DFT results

model SiOCH: methylated a-SiO2, 2.8 Si-CH3 nm⁻², 1.4 OH nm⁻², reaction MeSO3H → O3SMe* + H* (by O-H scission, opening one of the surface's Si-O bonds; MeSO3H = methanesulfonic acid), surface cell area 1.45 nm², p = 10 Pa | transition-state theory on rev-vdW-DF2//r2SCAN+rVV10 (remark: this method missed its lab check on sticking probabilities; one patch of a glass that a learned potential made; the slab may have a lower form; with estimated vibrations) | log10 of the rate constant of the reaction from the adsorbed state in s⁻¹ (250 °C) -2.1
amorphous HfO2 bearing 6.7 fluorine atoms per square nanometer, reaction BuSH → SBu* + H* (by S-H scission; BuSH = butanethiol), surface cell area 1.19 nm², p = 10 Pa | transition-state theory on ωB97M-V//r2SCAN+rVV10 (remark: r2SCAN+rVV10 missed its lab check on sticking probabilities; includes a rearrangement of the surface; one patch of a glass that a learned potential made; the slab has a lower form; with estimated vibrations) | log10 of the rate constant of the reaction from the adsorbed state in s⁻¹ (250 °C) 3.2